- Zn3SbI3 (space group Pm): r2SCAN heat of formation -0.57 eV atom⁻¹
- orthorhombic AuLa₂Pt (space group Pmc2₁): HSE06 (remark: doubtful: it includes the strain energy of another functional's geometry) heat of formation -1.07 eV atom⁻¹
- trigonal Fe₂In (space group P3̄m1): HSE06 heat of formation 0.11 eV atom⁻¹
- trigonal AuGa₂PdZr₂ (space group P3̄m1), P3̄m1 site ordering, fraction of unlike pairs = 38%: HSE06 (remark: doubtful: it includes the strain energy of another functional's geometry) heat of formation -0.75 eV atom⁻¹
- SrRh2O6 (space group P-31m): MACE-MPA-0 (machine-learned potential) heat of formation -1.33 eV atom⁻¹
- hexagonal La₃Mg₃NiPd₂ (space group P6̄2m): PET-OMat-S (machine-learned potential) heat of formation -0.53 eV atom⁻¹
- YHg2Al2 (space group I4/mmm): GAM heat of formation 0.35 eV atom⁻¹
- MgLuNi2P2 (space group P-3m1): r2SCAN heat of formation -0.96 eV atom⁻¹
- rhombohedral HfN₅Ta₂Ti₂ (space group R3̄m): r2SCAN heat of formation -1.55 eV atom⁻¹
- trigonal BrCl₂Cs₃ (space group P3̄m1): PET-OMAD-S+D3(BJ) (machine-learned potential) heat of formation -2.10 eV atom⁻¹
- H3PS4 (space group Cm): r2SCAN+D3(BJ) heat of formation -0.23 eV atom⁻¹
- orthorhombic Ag₂F₅OP (space group Imm2): HSE06 heat of formation -1.92 eV atom⁻¹
- tetragonal FeGaV (space group I4mm): BLYP heat of formation -0.04 eV atom⁻¹
- orthorhombic BiSe₂ (bismuth diselenide) (space group Ibam): PBEsol heat of formation -0.13 eV atom⁻¹
- Cd5Li4 (space group I4/mmm): GAM heat of formation -0.07 eV atom⁻¹
- tetragonal Br₂O₂PbSn (space group P4mm): rev-vdW-DF2 heat of formation -1.16 eV atom⁻¹
- Ta5Ni (space group P4/mmm): WC (remark: doubtful: it includes the strain energy of another functional's geometry) heat of formation -0.02 eV atom⁻¹
- rhombohedral Hf₃Nb₂O₁₀ (space group R3̄m): r2SCAN heat of formation -3.32 eV atom⁻¹
- rhombohedral La₆MoO₁₂ (space group R3̄): r2SCAN heat of formation -3.51 eV atom⁻¹
- Zr6FeIn5 (space group Immm): r2SCAN heat of formation -0.33 eV atom⁻¹
- trigonal CdPbTe₂ (space group P3m1): PBEsol heat of formation -0.22 eV atom⁻¹
- trigonal Ga₄GeSe₇ (space group P3̄m1): AM05 (remark: doubtful: it includes the strain energy of another functional's geometry) heat of formation -0.41 eV atom⁻¹
- YNiIn5 (space group P4/mmm): PET-OMat-S (machine-learned potential) heat of formation -0.31 eV atom⁻¹
- PbZn5Te6 (space group P3m1): LDA (remark: doubtful: it includes the strain energy of another functional's geometry) heat of formation -0.17 eV atom⁻¹
- rhombohedral In₆O₁₂W (space group R3̄): PBEsol heat of formation -1.78 eV atom⁻¹
- cubic Cu₃Ti (space group Pm3̄m): r2SCAN heat of formation 0.12 eV atom⁻¹
- monoclinic Cd₃Hg₃Se₂Te₄ (space group Cm): MACE-MPA-0 (machine-learned potential) heat of formation -0.37 eV atom⁻¹
- orthorhombic HgSeSnTe (space group Amm2): LDA (remark: doubtful: it includes the strain energy of another functional's geometry) heat of formation -0.12 eV atom⁻¹
- orthorhombic AuPd₅Sn₄ (space group Immm): r2SCAN heat of formation -0.37 eV atom⁻¹
- monoclinic Se₅Ta₂ (space group C2/c): MACE-MPA-0 (machine-learned potential) heat of formation -0.53 eV atom⁻¹
- CsCd4Bi3 (space group P4/mmm): PET-OMat-S (machine-learned potential) heat of formation -0.11 eV atom⁻¹
- triclinic Br₆PdTe₂ (space group P1̄): rSCAN (remark: doubtful: it includes the strain energy of another functional's geometry) heat of formation -0.52 eV atom⁻¹